{"compound": "CoFeMnTi", "space_group": "F-43m", "method": "r2SCAN", "energy advantage of parallel spin alignment over the best alternative arrangement [meV per magnetic atom]": 43}
{"compound": "BaCrTe2", "space_group": "Cmcm", "method": "r2SCAN+rVV10", "energy advantage of parallel spin alignment over the best alternative arrangement [meV per magnetic atom]": -128}
{"compound": "VO", "space_group": "Pmmn", "method": "r2SCAN", "energy advantage of parallel spin alignment over the best alternative arrangement [meV per magnetic atom]": -455}
{"compound": "Mn3As2", "space_group": "P42/nmc", "method": "r2SCAN+rVV10", "energy advantage of parallel spin alignment over the best alternative arrangement [meV per magnetic atom]": -385}
{"compound": "Ti11Li4B6O12", "space_group": "P321", "method": "r2SCAN", "remark": "the magnetic order is undecided", "energy advantage of parallel spin alignment over the best alternative arrangement [meV per magnetic atom]": 1}
{"compound": "VKOBr2", "space_group": "P4/mmm", "method": "r2SCAN+rVV10", "remark": "the magnetic order is undecided", "energy advantage of parallel spin alignment over the best alternative arrangement [meV per magnetic atom]": 0.3}
{"compound": "Ni3MnN", "space_group": "Pm-3m", "method": "r2SCAN", "energy advantage of parallel spin alignment over the best alternative arrangement [meV per magnetic atom]": 57}
{"compound": "CoRh2Zn", "space_group": "Fm-3m", "method": "r2SCAN", "energy advantage of parallel spin alignment over the best alternative arrangement [meV per magnetic atom]": 80}
{"compound": "GdMnNiB6", "space_group": "Imm2", "method": "r2SCAN", "energy advantage of parallel spin alignment over the best alternative arrangement [meV per magnetic atom]": -29}
{"compound": "FeV2H2", "space_group": "I4/mmm", "method": "r2SCAN", "energy advantage of parallel spin alignment over the best alternative arrangement [meV per magnetic atom]": -61}
{"compound": "CrCuF6", "space_group": "R-3", "method": "r2SCAN+U", "energy advantage of parallel spin alignment over the best alternative arrangement [meV per magnetic atom]": -136}